{"compound": "N on C's site with added H near the interface of nitrided SiO2 on the polar faces of 4H-SiC", "system": "4H-SiC (0001) Si-face/SiO2 after nitridation, interface 1, 6.4 Å into the 4H-SiC", "method": "HSE06", "remark": "one site in one model", "total spin moment in charge state 0 [μ_B]": 0.00}
{"compound": "Ga vacancy near the interface between Al2O3 and As-terminated In0.5Ga0.5As(001)", "system": "8.3 Å deep in In0.5Ga0.5As, measured from interface 1 (upper As-terminated (001) face of In0.5Ga0.5As against Al2O3), 4 As neighbours", "method": "HSE06", "remark": "one site in one model; the defect moves or rebonds away from this site", "total spin moment in charge state +1 [μ_B]": 0.00, "shortest distance between As atoms on opposite sides of the vacancy, charge state +1 [angstrom]": 2.48}